Computed values

With DFT (LDA), we obtain for an In(Al) center (next to 7 Al and 5 Ti) in TiAl (#47) (1 in 12) an electronic DOS in a window of about ±0.4 eV centered on the Fermi energy of 0.969 states/eV per atom.

With SCAN, we obtain for a Bi(Sr) center in Sr₂TiTaO₆ (#123) (12.5% Bi) an electronic DOS in a window of about ±0.4 eV centered on the Fermi energy of 0.262 states/eV per atom.

Calculations on a neutral Ni-on-Pd antisite in PdNi (R-3m) (32-atom cell) with DFT-PBE yield an electronic DOS in a window of about ±0.4 eV centered on the Fermi energy of 1.504 states/eV per atom, a spin polarisation near the Fermi level of -64.58 %, a total spin moment per cell of 17.11 μB and a maximum site-projected spin moment of 0.818 μB.

Calculations on Pd with LAK (remark: doubtful) yield an electronic DOS in a window of about ±0.4 eV centered on the Fermi energy of 1.625 states/eV per atom.

Calculations on Ta₄CN (#164) with SCAN yield an electronic DOS in a window of about ±0.4 eV centered on the Fermi energy of 0.347 states/eV per atom.

Calculations on a Bi(Sn) center (site 2 of 2) in Ag₃Au₃Sn₂ (#187) (1 in 6) with DFT (LDA) yield an electronic DOS in a window of about ±0.4 eV centered on the Fermi energy of 0.278 states/eV per atom.

With WC, we obtain for Cu₂STe (#99) an electronic DOS in a window of about ±0.4 eV centered on the Fermi energy of 0.552 states/eV per atom.

With DFT-PBEsol, we obtain for FeAg (#123) an electronic DOS in a window of about ±0.4 eV centered on the Fermi energy of 0.910 states/eV per atom, a spin polarisation near the Fermi level of -66.89 %, a maximum site-projected spin moment of 2.799 μB, a ħω_p (directional average) of 6.745 eV, a bare in-plane plasma frequency ω_p,ab of 6.712 eV and a Drude plasma energy ħω_p along the c axis of 6.811 eV.

With DFT-PBE, we obtain for Zr substituting for Ta in TaNbRu2 (P4/mmm) (1 in 8) an electronic DOS in a window of about ±0.4 eV centered on the Fermi energy of 0.863 states/eV per atom.

Calculations on a neutral Ge vacancy (site 3 of 7) in Ge7C (P3m1) (32-atom cell) with revTPSS yield an electronic DOS in a window of about ±0.4 eV centered on the Fermi energy of 0.238 states/eV per atom.

Calculations on HfZrSeTe₃ (#156) with PBE+D3(BJ) yield an electronic DOS in a window of about ±0.4 eV centered on the Fermi energy of 0.287 states/eV per atom.

Calculations on Li2CdSiGe2 (R3m) with DFT (r2SCAN) yield an electronic DOS in a window of about ±0.4 eV centered on the Fermi energy of 0.200 states/eV per atom.

Calculations on a Bi(As) center in NbSiAs (#129) (1 in 8) with DFT (r2SCAN) yield an electronic DOS in a window of about ±0.4 eV centered on the Fermi energy of 0.232 states/eV per atom.

Calculations on Y2ZnCu (Fm-3m) with PW91 yield an electronic DOS in a window of about ±0.4 eV centered on the Fermi energy of 0.858 states/eV per atom.

Calculations on a neutral Si vacancy (next to 1 Mo, 5 Si, 3 Ta and 1 W) in TaWMoSi6 (Fmm2) (27-atom cell) with DFT-PBEsol (remark: doubtful: the average over energy may be far from the value at the Fermi level itself, and can even change the other way) yield an electronic DOS in a window of about ±0.4 eV centered on the Fermi energy of 0.374 states/eV per atom.

Calculations on a P(S) center (next to 1 Mo and 2 W) in WMo₂ReS₈ (#25) (12.5% P) with optB88-vdW yield an electronic DOS in a window of about ±0.4 eV centered on the Fermi energy of 0.433 states/eV per atom.

Calculations on a neutral V(Ta) center (site 4 of 4) in TaSSe (#156) (36-atom cell) with vdW-DF yield an electronic DOS in a window of about ±0.4 eV centered on the Fermi energy of 0.567 states/eV per atom.

Calculations on a neutral V(Pd) center in RuPdSi₄ (#166) (24-atom cell) with DFT-PBE yield an electronic DOS in a window of about ±0.4 eV centered on the Fermi energy of 0.389 states/eV per atom.

With DFT (r2SCAN), we obtain for MnFePt₆ (#225) (remark: not the ground state) an electronic DOS in a window of about ±0.4 eV centered on the Fermi energy of 0.684 states/eV per atom, a spin polarisation near the Fermi level of -3.30 % and a maximum site-projected spin moment of 4.081 μB.

Calculations on Sn2Si3Ge4C (P3m1) with DFT-PBE yield an electronic DOS in a window of about ±0.4 eV centered on the Fermi energy of 0.205 states/eV per atom.

Calculations on a P(As) center in InGaAsSb (#160) (under +1.5% of biaxial strain in the (0001) plane (on the ordered crystal's own axes), 1 in 7) with DFT (LDA) yield an electronic DOS in a window of about ±0.4 eV centered on the Fermi energy of 0.119 states/eV per atom.

Calculations on Ca₂MgNi₃H₉ (#164) with DFT-PBE yield an electronic DOS in a window of about ±0.4 eV centered on the Fermi energy of 0.147 states/eV per atom.

With DFT (r2SCAN), we obtain for WMoB4 (R3m) an electronic DOS in a window of about ±0.4 eV centered on the Fermi energy of 0.265 states/eV per atom.

With DFT (LDA), we obtain for SbIn₂As₃ (#187) an electronic DOS in a window of about ±0.4 eV centered on the Fermi energy of 0.407 states/eV per atom.

Calculations on Ge₄SiC (#156) with DFT-PBE yield an electronic DOS in a window of about ±0.4 eV centered on the Fermi energy of 0.115 states/eV per atom.

With DFT-PBE, we obtain for Pt₆GaBi (#123) an electronic DOS in a window of about ±0.4 eV centered on the Fermi energy of 0.525 states/eV per atom.

With rev-vdW-DF2, we obtain for Hf₂ZrTiSe₈ (#164) an electronic DOS in a window of about ±0.4 eV centered on the Fermi energy of 0.213 states/eV per atom.

With DFT-PBE, we obtain for a neutral V(S) center (site 3 of 4) in NbMo₃S₈ (#25) (24-atom cell) an electronic DOS in a window of about ±0.4 eV centered on the Fermi energy of 0.204 states/eV per atom.

With DFT (LDA), we obtain for a neutral Hf(Ta) center in HfTaCN (#160) (28-atom cell) an electronic DOS in a window of about ±0.4 eV centered on the Fermi energy of 0.274 states/eV per atom.

Calculations on Ta2CrWN4 (Pm) with DFT-PBEsol yield an electronic DOS in a window of about ±0.4 eV centered on the Fermi energy of 0.414 states/eV per atom, a spin polarisation near the Fermi level of 55.32 %, a maximum site-projected spin moment of 1.577 μB and a mixing energy relative to TaWN₂ and TaCrN₂ in the P6̄m2 structure of -38.32 meV atom⁻¹.

With DFT-PBE, we obtain for a neutral V(Fe) center in FePtNi₆ (#123) (32-atom cell) an electronic DOS in a window of about ±0.4 eV centered on the Fermi energy of 1.292 states/eV per atom, a spin polarisation near the Fermi level of -53.82 %, a total spin moment per cell of 24.68 μB and a maximum site-projected spin moment of 2.862 μB.

Calculations on Sb substituting for Te in PtTe (R-3m) (25% Sb) with PBE+D3(BJ) yield an electronic DOS in a window of about ±0.4 eV centered on the Fermi energy of 0.485 states/eV per atom.